Simulation summary

HISS predicts that a normal Si–O bond near the SiO<sub>2</sub>/SiC interface on the polar faces of the 4H polytype, in interface model 3 (0.2 Å into the amorphous SiO2 from interface 1, the Si face, (0001), of 4H-SiC against SiO2, total charge 0, reaction: Si-O + H2O → Si-OH + H-O) (remark: one path at one site in one model; a route with other bond changes is lower; an end point may not be fully relaxed; HSE06 and r2SCAN have different tops; r2SCAN's zero-point terms may not suit the hybrids; not checked against measurements) has a TS energy referenced to the separated reactants, neutral site and gas-phase H<sub>2</sub>O of 1.58 eV.